{"compound": "amorphous In-Ga mixed oxide with a molar In-to-Ga ratio of 1:5", "system": "Ga atom (bonded to 4 O; 3.44 Å from the defect) (the lower in coupling of 2 such) at an O vacancy with one H 2.2 Å away (charge -1; as H on metal; the missing O was bonded to 3 Ga; the metals nearest to the vacant site are Ga at 1.5 Å, Ga at 1.6 Å, Ga at 2.2 Å, In at 3.2 Å and Ga at 3.4 Å)", "method": "HSE06 on r²SCAN geometries", "remark": "such values missed their lab check; a learned potential made the glass; metals trap two of the electrons, and in HSE06 such forms are almost never as stable as charge +1; the sign means little, as η is near 1", "quadrupole coupling C_Q of ⁷¹Ga [MHz]": -8.9}
{"compound": "Ta2O5 (amorphous, 4.7 surface OH per nm²)", "system": "N atom (in C4H12N2Ti; bonded to 2 C and Ti; one of 2 alike) of the adsorbed product of the step O-H* + O-Ti(NMe2)3* → (O)2Ti(NMe2)2* + HNMe2 (earlier: Ti(NMe2)4 binds at O-H and loses NMe2 as HNMe2), at a coverage of 0.79/nm²", "method": "HSE06 ΔSCF on r²SCAN+rVV10 geometries", "remark": "not checked against measurements; one small patch, and a learned potential made the glass; the surface is metastable, as it has a lower form; the product may have lower forms", "core-level N 1s binding-energy shift (relative to N bonded to 2 C and Ti in gaseous Ti(NMe2)4) [eV]": -0.52}
{"compound": "CO-precovered Ru(10-15) (8.9 CO per nm²) with adsorbed CHOH", "system": "1.35 nm² of surface per periodic cell", "method": "r²SCAN+rVV10//rev-vdW-DF2", "remark": "the same calculation in rev-vdW-DF2 missed its lab check on clean surfaces; the search may have missed a lower arrangement of the layer", "formation energy (against CH4(g), H2O(g) and H2(g)) [eV]": 1.26, "change in adsorption energy from the clean surface (positive if weaker) [eV]": 0.35}
{"compound": "bixbyite indium sesquioxide", "system": "N_O center, charge -1, defect conc. 1E20 cm-3, w/o free-carrier scattering", "method": "r²SCAN + T-matrix and Boltzmann transport", "remark": "this method missed its lab check on dopants that give free carriers", "lattice thermal conductivity at 300 K (with only the defect's mass change) [W/(m K)]": 13.4}
{"compound": "In-Ga-Zn oxide (amorphous, 1:4:1 metal atomic ratio)", "system": "102 O atoms, sample 8, generated by quenching, no defect introduced", "method": "r²SCAN with semicore states", "remark": "such values missed their lab check; a learned potential made the glass", "mean size of the quadrupole coupling C_Q of ¹⁷O (over all) [MHz]": 4.53, "mean size of the quadrupole coupling C_Q of ¹⁷O (over the 77 bonded to 3 metals) [MHz]": 5.09, "mean size of the quadrupole coupling C_Q of ¹⁷O (over the 25 bonded to 4 metals) [MHz]": 2.79}
{"compound": "gaseous SFCl", "system": "name: chlorofluorosulfur", "method": "binary-encounter-Bethe (BEB) theory on G0W0 levels//ωB97X-D3(BJ)", "remark": "this method missed its lab check", "peak total electron-impact ionization cross section [Å²]": 7.67}
{"compound": "AlCl3 adsorbed on Al/Sc-terminated Al3Sc(111) precovered with 7.7 Br per nm²", "system": "1.16 nm² cell", "method": "rev-vdW-DF2", "remark": "a rough estimate, and no saddle", "energy to press the molecule through the layer, relative to the gas [eV]": 0.67}
{"compound": "4H-SiC (space group P6₃mc) with 1.56% of the C atoms replaced by Be (7.6×10²⁰ cm⁻³)", "system": "charge-neutral periodic doping, quasicubic site bonded to 4 silicon atoms, cell fixed to the undoped r2SCAN lattice, dopant site symmetry 3m, no spin-orbit interaction", "method": "HSE06 on r²SCAN geometries", "remark": "not checked against measurements; another form is close in energy, and other methods may prefer it; the valence band edge is ill-defined", "calculated mean energy of the second-lowest minority-spin Be p level in the gap (above the valence band edge) [eV]": 2.11, "calculated bottom of the second-lowest minority-spin Be p level in the gap (above the valence band edge) [eV]": 2.07, "calculated top of the second-lowest minority-spin Be p level in the gap (above the valence band edge) [eV]": 2.18, "filling of the second-lowest minority-spin Be p level in the gap [%]": 0.0, "share on Be of the second-lowest minority-spin Be p level in the gap [%]": 25}
{"compound": "O vacancy near the interface of HfO2 on SiO2 on Si(110)", "system": "2.0 Å into the amorphous SiO2 from interface 3, the second interface of SiO2 with HfO2, total charge +1, reaction: H in the O vacancy → the vacancy + H on a nearby anion", "method": "r²SCAN + transition-state theory with a kT/h prefactor", "remark": "one path at one site in one model; not checked against measurements", "log10 of the zero-point-corrected forward rate per second (at 125 °C)": -21.0, "log10 of the zero-point-corrected forward rate per second (at 400 °C)": -6.9}
{"compound": "reaction Ir(MeCp)(cod)* → Ir(cod)* + (MeCp)* on Ir(211) precovered with 5.5 H per nm²", "system": "1.82 nm² cell, cod: 1,5-cyclooctadiene", "method": "optB88-vdW//rev-vdW-DF2", "remark": "the same calculation in rev-vdW-DF2 missed its lab check on clean surfaces' barriers; any barrier to entering the layer is left out", "energy of the transition state relative to the gas-phase reactant [eV]": -3.01}
{"compound": "the reaction MoOBr* → MoBr* + O* on Mo/N-terminated β-Mo2N(001)", "method": "harmonic transition-state theory on optB88-vdW//rev-vdW-DF2", "remark": "the same calculation in rev-vdW-DF2 missed its lab check on barriers", "log10 of the forward rate constant in s⁻¹ (200 °C)": -4.7, "log10 of the forward rate constant in s⁻¹ (300 °C)": -1.6, "log10 of the forward rate constant in s⁻¹ (400 °C)": 0.6, "log10 of the backward rate constant in s⁻¹ (300 °C, per site at unit coverages)": 8.5}
{"compound": "titanium-doped Hf0.25Zr0.75O2 in the polar Pca2_1 phase, Ti on 6.25% of cation sites", "system": "fully relaxed at zero stress, one Zr23Hf7Ti2O64 special quasirandom structure, uniform switching path that exchanges the polar and spacer layers", "method": "DFT-LDA", "remark": "not checked against measurements", "energy of the reversed state relative to the start, with the dopants left in place [meV per formula unit]": 0.5, "spontaneous polarization (half the charge switched along c) [μC/cm²]": 56.8}
{"compound": "gaseous Ge(OH)(dmamp)", "system": "name: (1-dimethylamino-2-methyl-2-propoxo)(hydroxo)germanium", "method": "binary-encounter-Bethe (BEB) theory on G0W0 levels//ωB97X-D3(BJ)", "remark": "not checked against measurements", "electron-impact ionization rate coefficient (Maxwellian electrons, kT = 2 eV) [m³/s]": 7.7e-16, "electron-impact ionization rate coefficient (Maxwellian electrons, kT = 3 eV) [m³/s]": 5.7e-15, "electron-impact ionization rate coefficient (Maxwellian electrons, kT = 5 eV) [m³/s]": 3.6e-14, "electron-impact ionization rate coefficient (Maxwellian electrons, kT = 10 eV) [m³/s]": 1.9e-13}
{"compound": "Si–Br bond scission by OH⁻(aq) in the Si(SiH3)3–Br cluster representing a halogen-etched Si surface", "system": "4 additional explicit water molecules, 1 M etchant, direct pathway without adduct formation", "method": "PBE0-D3(BJ)/SMD//B3LYP-D4", "remark": "this method missed its lab check; rough, as its top isn't a saddle", "Gibbs energy barrier at 25 °C (largest rise from the reactants or any minimum reached first) [kJ/mol]": 35.8, "log10 of the Eyring rate per bond in s⁻¹ (25 °C, 1 mol/L of etchant)": 6.5}
{"compound": "α-cristobalite SiO2(101) surface with 4.9 single silanol groups per nm²", "system": "band of the bend of OH bonded to Hf and Si (mixed with the Si-O stretch of O bonded to Hf and Si; 2 modes per cell) at the reacting site after the step O-HfCl3* + MeNH2 → O-HfCl2(NHMe)* + HCl (earlier: HfCl4 binds at O-H and loses Cl as HCl), cell covering 1.6 square nanometres", "method": "GGA-PBEsol", "remark": "not checked against measurements; another conformer than in r2SCAN+rVV10; the product may have lower forms; rough, from few k-points", "infrared intensity (per cell, summed over both in-plane directions) [km/mol]": 520}
{"compound": "bond scission in Ta(CH3O)4(NH)* to give Ta(CH3O)4* and NH* on the N-terminated ε-TaN(10-11) slab", "method": "r²SCAN+rVV10//rev-vdW-DF2", "remark": "this method puts whole depositions too far uphill", "reaction energy (each species adsorbed separately) [eV]": -0.96}